{"compound": "Al3 Cu2", "space_group": "P-3m1", "system": "free-standing [10-10] NW (diameter 0.62 nm), 15 atoms per unit cell, composition Al9Cu6, T = 300 K, transport along the wire axis", "method": "RPBE on rescaled r2SCAN geometries", "remark": "not checked against measurements; run without spin, though it may be magnetic", "ballistic conductance at -0.2 eV relative to the Fermi level [G₀]": 2.90, "ballistic conductance at -0.1 eV relative to the Fermi level [G₀]": 3.00, "ballistic conductance at +0.1 eV relative to the Fermi level [G₀]": 1.89, "ballistic conductance at +0.2 eV relative to the Fermi level [G₀]": 2.08}
{"compound": "Al3 Hf1", "space_group": "I4/mmm", "system": "free-standing [100] NW (diameter 0.47 nm), D0_22, 4-atom repeat unit (Al3Hf), T = 300 K, axial transport", "method": "RPBE on rescaled r2SCAN geometries", "remark": "not checked against measurements; functionals differ widely on its moments; another spin state competes", "conductance in the ballistic limit [G₀]": 3.74, "ballistic conductance per unit area [×10¹⁵ S/m²]": 1.63, "ballistic conductance per unit area normalised by its bulk value": 3.19, "(σ/τ)/(σ/τ)_bulk at equal constant τ": 2.13}
{"compound": "Co", "space_group": "Fm-3m", "system": "free-standing 1 nm diameter [100] nanowire, 26 atoms per repeat, 300 K, current along the wire", "method": "GGA-PBEsol", "remark": "not checked against measurements; a lower magnetic state may have been missed", "ballistic conductance at -0.2 eV relative to the Fermi level [G₀]": 12.9, "ballistic conductance at -0.1 eV relative to the Fermi level [G₀]": 12.9, "ballistic conductance at +0.1 eV relative to the Fermi level [G₀]": 12.1, "ballistic conductance at +0.2 eV relative to the Fermi level [G₀]": 11.7}
{"compound": "Al1 Cu3", "space_group": "Pmmn", "system": "free-standing [001] NW (diameter 0.49 nm), a shorter than b, 7 atoms per repeat, as Al2Cu5, 300 K, current along the wire", "method": "PBEsol on rescaled r2SCAN geometries", "remark": "not checked against measurements; partly reconstructed from the ideal cut; run without spin, though it may be magnetic", "ballistic conductance at -0.2 eV relative to the Fermi level [G₀]": 1.80, "ballistic conductance at -0.1 eV relative to the Fermi level [G₀]": 1.66, "ballistic conductance at +0.1 eV relative to the Fermi level [G₀]": 3.30, "ballistic conductance at +0.2 eV relative to the Fermi level [G₀]": 3.00}
{"compound": "Al1 Nb3", "space_group": "Pm-3n", "system": "free-standing [110] NW (diameter 0.46 nm), 7 atoms per unit cell, composition Al2Nb5, T = 300 K, transport along the wire axis", "method": "RPBE on rescaled r2SCAN geometries", "remark": "not checked against measurements", "ballistic conductance at -0.2 eV relative to the Fermi level [G₀]": 1.23, "ballistic conductance at -0.1 eV relative to the Fermi level [G₀]": 0.847, "ballistic conductance at +0.1 eV relative to the Fermi level [G₀]": 0.633, "ballistic conductance at +0.2 eV relative to the Fermi level [G₀]": 0.741}
{"compound": "Ru2Al3", "space_group": "I4/mmm", "system": "free-standing 0.47 nm diameter [100] nanowire, 4 atoms per repeat, as Al2Ru2, 300 K, current along the wire", "method": "r²SCAN", "remark": "not checked against measurements; magnetic here, unlike the bulk, perhaps spuriously; functionals differ widely on its moments; another spin state competes", "ballistic conductance at -0.2 eV relative to the Fermi level [G₀]": 2.50, "ballistic conductance at -0.1 eV relative to the Fermi level [G₀]": 2.53, "ballistic conductance at +0.1 eV relative to the Fermi level [G₀]": 3.59, "ballistic conductance at +0.2 eV relative to the Fermi level [G₀]": 4.27}
{"compound": "Ti", "space_group": "P6_3/mmc", "system": "free-standing [0001] NW (diameter 1.07 nm), 24-atom repeat unit, axial transport at 300 K", "method": "RPBE on rescaled r2SCAN geometries", "remark": "not checked against measurements; functionals differ widely on its moments", "conductance in the ballistic limit [G₀]": 6.82, "ballistic conductance per unit area [×10¹⁵ S/m²]": 0.578, "ballistic conductance per unit area normalised by its bulk value": 0.838, "(σ/τ)/(σ/τ)_bulk at equal constant τ": 0.707}
{"compound": "Al1 Os1", "space_group": "Pm-3m", "system": "free-standing [100] NW (diameter 0.83 nm), 12 atoms per unit cell, composition Al6Os6, T = 300 K, transport along the wire axis", "method": "r²SCAN", "remark": "not checked against measurements; magnetic here, unlike the bulk, perhaps spuriously; functionals differ widely on its moments; its moments gain little, and may vanish with more k-points", "ballistic conductance at -0.2 eV relative to the Fermi level [G₀]": 8.26, "ballistic conductance at -0.1 eV relative to the Fermi level [G₀]": 7.66, "ballistic conductance at +0.1 eV relative to the Fermi level [G₀]": 7.87, "ballistic conductance at +0.2 eV relative to the Fermi level [G₀]": 8.13}
{"compound": "AuAl2", "space_group": "Fm-3m", "system": "free-standing 1.16 nm diameter [110] nanowire, 25 atoms per repeat, as Al16Au9, 300 K, current along the wire", "method": "PBEsol + non-self-consistent spin-orbit coupling on rescaled r2SCAN geometries", "remark": "not checked against measurements", "ballistic conductance at -0.2 eV relative to the Fermi level [G₀]": 6.05, "ballistic conductance at -0.1 eV relative to the Fermi level [G₀]": 5.54, "ballistic conductance at +0.1 eV relative to the Fermi level [G₀]": 7.87, "ballistic conductance at +0.2 eV relative to the Fermi level [G₀]": 6.68}
{"compound": "Si2 Zr1", "space_group": "Cmcm", "system": "free-standing [001] NW (diameter 1.32 nm), 30 atoms per unit cell, composition Zr10Si20, T = 300 K, transport along the wire axis", "method": "PBEsol + non-self-consistent spin-orbit coupling on rescaled r2SCAN geometries", "remark": "not checked against measurements", "conductance in the ballistic limit [G₀]": 4.83, "ballistic conductance per unit area [×10¹⁵ S/m²]": 0.278, "ballistic conductance per unit area normalised by its bulk value": 0.736, "(σ/τ)/(σ/τ)_bulk at equal constant τ": 0.432}
{"compound": "Al1 Ti1", "space_group": "P4/mmm", "system": "free-standing [100] NW (diameter 0.56 nm), hkl of the 4-atom cell, Al3Ti3 repeat unit (6 atoms), 300 K, longitudinal conduction", "method": "RPBE on rescaled r2SCAN geometries", "remark": "not checked against measurements; functionals differ widely on its moments", "ballistic conductance at -0.2 eV relative to the Fermi level [G₀]": 2.77, "ballistic conductance at -0.1 eV relative to the Fermi level [G₀]": 1.70, "ballistic conductance at +0.1 eV relative to the Fermi level [G₀]": 1.37, "ballistic conductance at +0.2 eV relative to the Fermi level [G₀]": 1.85}
{"compound": "Al3 Ni2", "space_group": "P-3m1", "system": "free-standing [2-1-10] NW (diameter 0.66 nm), 10 atoms per unit cell, composition Al6Ni4, T = 300 K, transport along the wire axis", "method": "r²SCAN", "remark": "not checked against measurements", "ballistic conductance at -0.2 eV relative to the Fermi level [G₀]": 4.76, "ballistic conductance at -0.1 eV relative to the Fermi level [G₀]": 4.89, "ballistic conductance at +0.1 eV relative to the Fermi level [G₀]": 3.33, "ballistic conductance at +0.2 eV relative to the Fermi level [G₀]": 1.95}
{"compound": "N1 W2", "space_group": "I4_1/amd", "system": "free-standing [100] NW (diameter 0.8 nm), 18 atoms per unit cell, composition W12N6, T = 300 K, transport along the wire axis", "method": "RPBE on rescaled r2SCAN geometries", "remark": "not checked against measurements; partly reconstructed from the ideal cut", "conductance in the ballistic limit [G₀]": 5.25, "ballistic conductance per unit area [×10¹⁵ S/m²]": 0.789, "ballistic conductance per unit area normalised by its bulk value": 0.894, "(σ/τ)/(σ/τ)_bulk at equal constant τ": 0.571}
{"compound": "Ir1 Si1", "space_group": "Pnma", "system": "free-standing [100] NW (diameter 0.81 nm), 20 atoms per unit cell, composition Ir10Si10, T = 300 K, transport along the wire axis", "method": "PBEsol + non-self-consistent spin-orbit coupling on rescaled r2SCAN geometries", "remark": "not checked against measurements; partly reconstructed from the ideal cut", "ballistic conductance at -0.2 eV relative to the Fermi level [G₀]": 1.27, "ballistic conductance at -0.1 eV relative to the Fermi level [G₀]": 1.50, "ballistic conductance at +0.1 eV relative to the Fermi level [G₀]": 1.27, "ballistic conductance at +0.2 eV relative to the Fermi level [G₀]": 1.20}
{"compound": "Al3 Ir1", "space_group": "P6_3/mmc", "system": "free-standing [10-10] NW (diameter 0.92 nm), 32 atoms per unit cell, composition Al24Ir8, T = 300 K, transport along the wire axis", "method": "PBEsol on rescaled r2SCAN geometries", "remark": "not checked against measurements; partly reconstructed from the ideal cut", "ballistic conductance at -0.2 eV relative to the Fermi level [G₀]": 2.01, "ballistic conductance at -0.1 eV relative to the Fermi level [G₀]": 2.51, "ballistic conductance at +0.1 eV relative to the Fermi level [G₀]": 2.71, "ballistic conductance at +0.2 eV relative to the Fermi level [G₀]": 3.83}
{"compound": "OsSi", "space_group": "Pm-3m", "system": "free-standing 0.44 nm diameter [111] nanowire, 6 atoms per repeat, as Os3Si3, 300 K, current along the wire", "method": "RPBE on rescaled r2SCAN geometries", "remark": "not checked against measurements", "ballistic conductance at -0.2 eV relative to the Fermi level [G₀]": 3.04, "ballistic conductance at -0.1 eV relative to the Fermi level [G₀]": 3.00, "ballistic conductance at +0.1 eV relative to the Fermi level [G₀]": 2.81, "ballistic conductance at +0.2 eV relative to the Fermi level [G₀]": 2.75}
{"compound": "Re", "space_group": "P6_3/mmc", "system": "free-standing [0001] NW (diameter 1.25 nm), 37-atom repeat unit, axial transport at 300 K", "method": "RPBE on rescaled r2SCAN geometries", "remark": "not checked against measurements", "conductance in the ballistic limit [G₀]": 11.7, "ballistic conductance per unit area [×10¹⁵ S/m²]": 0.734, "ballistic conductance per unit area normalised by its bulk value": 0.492, "(σ/τ)/(σ/τ)_bulk at equal constant τ": 0.273}
{"compound": "Si1 Ti1", "space_group": "Pnma", "system": "free-standing [001] NW (diameter 1.06 nm), 30 atoms per unit cell, composition Ti15Si15, T = 300 K, transport along the wire axis", "method": "PBEsol on rescaled r2SCAN geometries", "remark": "not checked against measurements", "ballistic conductance at -0.2 eV relative to the Fermi level [G₀]": 3.09, "ballistic conductance at -0.1 eV relative to the Fermi level [G₀]": 4.37, "ballistic conductance at +0.1 eV relative to the Fermi level [G₀]": 2.93, "ballistic conductance at +0.2 eV relative to the Fermi level [G₀]": 2.64}
{"compound": "Pd2 Si1", "space_group": "P-62m", "system": "free-standing [2-1-10] NW (diameter 0.96 nm), 33 atoms per unit cell, composition Pd22Si11, T = 300 K, transport along the wire axis", "method": "PBEsol + non-self-consistent spin-orbit coupling on rescaled r2SCAN geometries", "remark": "not checked against measurements; partly reconstructed from the ideal cut", "ballistic conductance at -0.2 eV relative to the Fermi level [G₀]": 1.12, "ballistic conductance at -0.1 eV relative to the Fermi level [G₀]": 2.39, "ballistic conductance at +0.1 eV relative to the Fermi level [G₀]": 1.69, "ballistic conductance at +0.2 eV relative to the Fermi level [G₀]": 1.81}
{"compound": "TaSi2", "space_group": "P6222", "system": "free-standing 1.18 nm diameter [2-1-10] nanowire, 36 atoms per repeat, as Ta12Si24, 300 K, current along the wire", "method": "r²SCAN", "remark": "not checked against measurements; partly reconstructed from the ideal cut; magnetic here, unlike the bulk, perhaps spuriously", "ballistic conductance at -0.2 eV relative to the Fermi level [G₀]": 3.06, "ballistic conductance at -0.1 eV relative to the Fermi level [G₀]": 3.65, "ballistic conductance at +0.1 eV relative to the Fermi level [G₀]": 2.20, "ballistic conductance at +0.2 eV relative to the Fermi level [G₀]": 1.84}
{"compound": "Al3 Pd2", "space_group": "P-3m1", "system": "free-standing [0001] NW (diameter 0.97 nm), 24 atoms per unit cell, composition Al14Pd10, T = 300 K, transport along the wire axis", "method": "PBEsol on rescaled r2SCAN geometries", "remark": "not checked against measurements", "conductance in the ballistic limit [G₀]": 6.35, "ballistic conductance per unit area [×10¹⁵ S/m²]": 0.668, "ballistic conductance per unit area normalised by its bulk value": 1.45, "(σ/τ)/(σ/τ)_bulk at equal constant τ": 0.946}
{"compound": "Ni", "space_group": "Fm-3m", "system": "free-standing [110] NW (diameter 0.99 nm), 18-atom repeat unit, axial transport at 300 K", "method": "GGA-PBEsol", "remark": "not checked against measurements", "ballistic conductance at -0.2 eV relative to the Fermi level [G₀]": 15.1, "ballistic conductance at -0.1 eV relative to the Fermi level [G₀]": 15.2, "ballistic conductance at +0.1 eV relative to the Fermi level [G₀]": 15.1, "ballistic conductance at +0.2 eV relative to the Fermi level [G₀]": 15.0}
{"compound": "Hf1 N1", "space_group": "Fm-3m", "system": "free-standing [110] NW (diameter 0.8 nm), 14 atoms per unit cell, composition Hf7N7, T = 300 K, transport along the wire axis", "method": "RPBE on rescaled r2SCAN geometries", "remark": "not checked against measurements; another spin state competes", "conductance in the ballistic limit [G₀]": 2.40, "ballistic conductance per unit area [×10¹⁵ S/m²]": 0.363, "ballistic conductance per unit area normalised by its bulk value": 0.321, "(σ/τ)/(σ/τ)_bulk at equal constant τ": 0.0944, "G↑/(G↑ + G↓) in the ballistic limit (↑ = majority spin) [%]": 48}
{"compound": "Mo3 Si1", "space_group": "Pm-3n", "system": "free-standing [110] NW (diameter 0.64 nm), 15 atoms per unit cell, composition Mo11Si4, T = 300 K, transport along the wire axis", "method": "r²SCAN", "remark": "not checked against measurements; magnetic here, unlike the bulk, perhaps spuriously; functionals differ widely on its moments; its moments gain little, and may vanish with more k-points; very sensitive to the Fermi level", "conductance in the ballistic limit [G₀]": 0.902, "ballistic conductance per unit area [×10¹⁵ S/m²]": 0.220, "ballistic conductance per unit area normalised by its bulk value": 0.282, "(σ/τ)/(σ/τ)_bulk at equal constant τ": 0.0662, "G↑/(G↑ + G↓) in the ballistic limit (↑ = majority spin) [%]": 61}